Al₄GeO₈ (space group C2/m), temperature: 300 | Boltzmann equation in the hybrid HSE06 | mean lattice thermal conductivity at 300 K by the Boltzmann equation in HSE06 26.47 W/(m K) | lattice thermal conductivity in its worst direction at 300 K by the Boltzmann equation in HSE06 15.96 W/(m K) | ratio of the best direction's lattice thermal conductivity to the worst's at 300 K by the Boltzmann equation in HSE06 2.55 | mean width of the phonons, as a share of their frequency, in HSE06 at 300 K 0.8 % | share of the lattice thermal conductivity that is tunnelling between modes at 300 K by the Boltzmann equation in HSE06 1.85 %
double perovskite WZnSr₂O₆ (space group P2₁/c), temperature: 300 | Boltzmann equation in the hybrid HSE06 | mean lattice thermal conductivity at 300 K by the Boltzmann equation in HSE06 2.68 W/(m K) | lattice thermal conductivity in its worst direction at 300 K by the Boltzmann equation in HSE06 2.46 W/(m K) | ratio of the best direction's lattice thermal conductivity to the worst's at 300 K by the Boltzmann equation in HSE06 1.17 | mean width of the phonons, as a share of their frequency, at 300 K by the Boltzmann equation in HSE06 3.61 % | share of the lattice thermal conductivity that is tunnelling between modes at 300 K by the Boltzmann equation in HSE06 19.17 %
chalcopyrite AlAgTe₂, temperature: 300 | Boltzmann equation in the hybrid HSE06 | mean lattice thermal conductivity at 300 K by the Boltzmann equation in HSE06 1.97 W/(m K) | lattice thermal conductivity in its worst direction at 300 K by the Boltzmann equation in HSE06 1.89 W/(m K) | ratio of the best direction's lattice thermal conductivity to the worst's at 300 K by the Boltzmann equation in HSE06 1.06 | mean width of the phonons, as a share of their frequency, at 300 K by the Boltzmann equation in HSE06 2.23 %
GdRhTe (space group F-43m), temperature: 300 | Boltzmann equation in the hybrid HSE06 (remark: without scattering by spins, k-mesh untested) | mean lattice thermal conductivity at 300 K by the Boltzmann equation in HSE06 6.02 W/(m K) | lattice thermal conductivity in its worst direction at 300 K by the Boltzmann equation in HSE06 6.02 W/(m K) | ratio of the best direction's lattice thermal conductivity to the worst's at 300 K by the Boltzmann equation in HSE06 1.00
Mg2GaCr3S8 (space group R-3m), temperature: 300 | Boltzmann equation in the hybrid HSE06 (remark: without scattering by spins) | mean lattice thermal conductivity at 300 K by the Boltzmann equation in HSE06 11.16 W/(m K) | lattice thermal conductivity in its worst direction at 300 K by the Boltzmann equation in HSE06 10.67 W/(m K) | ratio of the best direction's lattice thermal conductivity to the worst's at 300 K by the Boltzmann equation in HSE06 1.07
ZnBe2Te3 (space group Cc), temperature: 300 | Boltzmann equation in the hybrid HSE06 | mean lattice thermal conductivity at 300 K by the Boltzmann equation in HSE06 18.12 W/(m K) | lattice thermal conductivity in its worst direction at 300 K by the Boltzmann equation in HSE06 16.89 W/(m K) | ratio of the best direction's lattice thermal conductivity to the worst's at 300 K by the Boltzmann equation in HSE06 1.13 | mean width of the phonons, as a share of their frequency, at 300 K by the Boltzmann equation in HSE06 0.48 % | share of the lattice thermal conductivity that is tunnelling between modes at 300 K by the Boltzmann equation in HSE06 0.56 %
MgHg4Te5 (space group I-4), temperature: 300 | Boltzmann equation in the hybrid HSE06 | mean lattice thermal conductivity at 300 K by the Boltzmann equation in HSE06 0.99 W/(m K) | lattice thermal conductivity in HSE06 at 300 K in the worst direction 0.96 W/(m K) | ratio of the best direction's lattice thermal conductivity to the worst's at 300 K by the Boltzmann equation in HSE06 1.05 | mean width of the phonons, as a share of their frequency, at 300 K by the Boltzmann equation in HSE06 6.61 % | share of the lattice thermal conductivity that is tunnelling between modes at 300 K by the Boltzmann equation in HSE06 8.89 %
SnCdAg₂Se₃S (space group Pc), temperature: 300 | Boltzmann equation in the hybrid HSE06 | mean lattice thermal conductivity at 300 K by the Boltzmann equation in HSE06 0.85 W/(m K) | lattice thermal conductivity in its worst direction at 300 K by the Boltzmann equation in HSE06 0.80 W/(m K) | ratio of the best direction's lattice thermal conductivity to the worst's at 300 K by the Boltzmann equation in HSE06 1.15 | mean width of the phonons, as a share of their frequency, at 300 K by the Boltzmann equation in HSE06 6.17 % | share of the lattice thermal conductivity that is tunnelling between modes at 300 K by the Boltzmann equation in HSE06 13.30 %